DFT results

We ran GGA-PBEsol on Sn5Si3 (P3m1) (-0.75% biaxial strain in the (0001) plane) and found that its strain normal to the (0001) plane is 0.440 %.
We ran HSE06@PBE on MgZn2Te3 (P3m1) (at 2 GPa) and found that its calculated band gap is 2.21 eV.
When TiTaMoCo9 (P4mm) is calculated with EAM (force field), the lowest optical phonon at the zone centre (negative if imaginary) is 88.66 cm⁻¹.
When BaPbZr2O6 (Pmm2) is calculated with rSCAN (remark: doubtful), the hole mass (harmonic mean over directions) is 1.711 m_e.
When tetragonal In4CuAg (I422) (+1% [001] uniaxial strain) is calculated with r2SCAN meta-GGA, the volume is 21.0 Å³ per atom.
We ran GGA-PBEsol on Rb2LiInCl6 (P4/mmm) and found that its density is 3.111 g/cm³, its mean distance to the nearest neighbour is 2.655 Å, its lattice constant a is 5.095 Å, its lattice constant c is 10.39 Å and its mean distance from the Rb site to its 4 nearest neighbours is 3.289 Å.
We ran GGA-PBEsol on orthorhombic ordered Hf0.75Zr0.25 (Pmm2) and found that its lattice constant a is 3.170 Å, its lattice constant b is 5.024 Å, its lattice constant c is 5.480 Å, its density is 11.92 g/cm³ and its mean distance to the nearest neighbour is 3.104 Å.
We ran GGA-PBE on orthorhombic ordered WGe0.5Si1.5 (Cmmm) and found that its density of states within about 0.4 eV of the Fermi level is 0.161 states/eV per atom.